First-principles data

diamond (C), point defect $\mathrm{B_{C}}$, charge-neutral, 1 unpaired spin | HSE06 (remark: its small supercell probably lowers the symmetry; rough, as its electronic state depends on the k-points; the force constants are rough) | stretching force constant between B and C (the 2 nearest C): 9.3 eV/Å² | stretching force constant between B and C (the 3rd nearest C): 14.6 eV/Å² | stretching force constant between B and C (the 4th nearest C): 7.0 eV/Å²